First-principles data

tetragonal Nb2MoTe2 [#139] / vdW-DF-cx / density: 8.28 g/cm³ / N(EF): 0.38 per eV per atom
rhombohedral CsTa(BO3)2 [#166] / r2SCAN meta-GGA / density: 3.86 g/cm³ / energy of cohesion: 6.44 eV atom⁻¹
hexagonal MoAlB4 [#191] / r2SCAN meta-GGA / density: 5.36 g/cm³ / energy of cohesion: 5.82 eV atom⁻¹ / N(EF): 0.38 per eV per atom
MoPt2 [Immm] / r2SCAN meta-GGA / density: 17.81 g/cm³ / decomposition energy (negative if stable): -70 meV/atom / energy of cohesion: 6.05 eV atom⁻¹ / N(EF): 0.60 per eV per atom
rock salt MnO [#225] / r2SCAN+U / density: 5.38 g/cm³; vs observed: density = 5.39 g/cm³ (single crystal, 298 K)
cubic TbHg6Tl [#225] / r2SCAN meta-GGA / density: 12.82 g/cm³ / N(EF): 0.587 per eV per atom
trigonal Ti2N [#164] / r2SCAN meta-GGA / density: 4.93 g/cm³ / energy of cohesion: 6.15 eV atom⁻¹ / N(EF): 0.754 per eV per atom; vs observed: Ti2N (P42/mnm): density = 4.913 g/cm³ (X-ray density)
monoclinic Ba2Zn2As2O [#12] / r2SCAN meta-GGA / density: 5.95 g/cm³ / decomposition energy (negative if stable): -17 meV/atom / energy of cohesion: 3.63 eV atom⁻¹
monoclinic PbGe2Se3 [#9] / r2SCAN+rVV10 / density: 6.35 g/cm³ / energy of cohesion: 3.57 eV atom⁻¹
Y3MgAg4 [Im-3m] / r2SCAN meta-GGA / density: 6.59 g/cm³ / decomposition energy (negative if stable): 68 meV/atom / N(EF): 0.63 per eV per atom
Zr5Pb3Se [P63/mcm] / r2SCAN meta-GGA / density: 9.55 g/cm³ / decomposition energy (negative if stable): -37 meV/atom / energy of cohesion: 5.06 eV atom⁻¹ / N(EF): 0.35 per eV per atom
Zr2CS2 [P-3m1] / r2SCAN meta-GGA / density: 4.48 g/cm³ / energy of cohesion: 6.36 eV atom⁻¹ / N(EF): 0.158 per eV per atom
Ti4O5 [I4/m] / r2SCAN+rVV10 / density: 5.04 g/cm³ / decomposition energy (negative if stable): 65 meV/atom / energy of cohesion: 6.78 eV atom⁻¹ / N(EF): 0.38 per eV per atom
cotunnite-type EuCl2 / r2SCAN+rVV10 / density: 5.03 g/cm³ / energy of cohesion: 4.51 eV atom⁻¹; vs observed: density = 4.9 g/cm³ (PbCl2 type, 298 K, X-ray diffraction)
monoclinic K2PdP2 [#11], no spin / r2SCAN+rVV10 / density: 3.24 g/cm³ / energy of cohesion: 3.12 eV atom⁻¹; vs observed: K2PdP2 (K2PdAs2 type, Cmcm): density = 3.142 g/cm³ (X-ray)
tetragonal NiCuAl2 [#123] / r2SCAN meta-GGA / density: 5.97 g/cm³ / decomposition energy (negative if stable): 27 meV/atom / energy of cohesion: 4.39 eV atom⁻¹ / N(EF): 0.22 per eV per atom
trigonal BaAl2Ge2O8 [#163] / r2SCAN meta-GGA / density: 4.61 g/cm³ / decomposition energy (negative if stable): 18 meV/atom / energy of cohesion: 5.73 eV atom⁻¹
monoclinic KTl3SnS3 [#9] / r2SCAN meta-GGA / density: 6.17 g/cm³ / energy of cohesion: 3.03 eV atom⁻¹
tetragonal Ti2TaCu2 [#139] / r2SCAN+rVV10 / density: 9.07 g/cm³ / decomposition energy (negative if stable): 45 meV/atom / energy of cohesion: 5.36 eV atom⁻¹ / N(EF): 0.88 per eV per atom
rhombohedral Fe3V3AsSe3 [#160] / r2SCAN meta-GGA / density: 6.18 g/cm³ / decomposition energy (negative if stable): 342 meV/atom / energy of cohesion: 4.16 eV atom⁻¹ / N(EF): 0.37 per eV per atom
PdTeSe [P213] / r2SCAN meta-GGA / density: 7.67 g/cm³ / decomposition energy (negative if stable): 38 meV/atom / energy of cohesion: 3.26 eV atom⁻¹ / N(EF): 0.59 per eV per atom
cubic PtHgIn [#216] / r2SCAN meta-GGA / density: 12.85 g/cm³ / decomposition energy (negative if stable): 108 meV/atom / energy of cohesion: 3.16 eV atom⁻¹ / N(EF): 0.39 per eV per atom
orthorhombic Ba2RhBi2 [#44] / r2SCAN meta-GGA / density: 7.05 g/cm³ / energy of cohesion: 3.54 eV atom⁻¹ / N(EF): 0.82 per eV per atom
cubic Sr2NbMoO6 [#225] / r2SCAN meta-GGA / density: 5.86 g/cm³ / energy of cohesion: 6.18 eV atom⁻¹